Calculated properties

PET-MAD-S 1.6 (machine-learned potential) predicts that Hf2TiGeO8 in P2 (+1.5% uniaxial strain along [001]) has an energy relative to the unstrained structure of 0.760 meV atom⁻¹ and a σ (uniaxial, tension positive) of 1.308 GPa.
HSE predicts that SnGeSb₈Te₁₄ in P2/m, no. 10 (remark: doubtful: the step to a band edge, which was taken from another method's bands, may not hold here) has a calculated smallest direct gap of 0.208 eV.
PET-OMat-S (machine-learned potential) gives Ti4S5TeSe2 in Cm a mean atomic volume of 21.6 A^3/atom.
DFT-LDA gives HfTi₂ in C2/m, no. 12 (uniaxial strain ε = -2.4% along [001]) an average DOS within approximately ±0.2 eV of the Fermi level of 1.178 states/eV per atom.
SevenNet-l3i5 (machine-learned potential) gives WMoO6 in P4/nmm (-0.5% biaxial strain in the (001) plane) a mean atomic volume of 14.5 A^3/atom.
AM05 predicts that Pb4SSeTe2 in Fmmm (remark: doubtful: it includes the strain energy of another functional's geometry) has a relative energy E_rel (reference: Pmm2 ordering) of -1.948 meV atom⁻¹.
PET-OMat-S (machine-learned potential) gives Mg₃ZnTe₄ in Pm-3m, no. 221 a mean atomic volume of 26.1 A^3/atom.
r²SCAN gives GaAl3O6 in R3 (remark: without LO-TO splitting) a highest-frequency Γ mode without LO–TO splitting of 744 1/cm.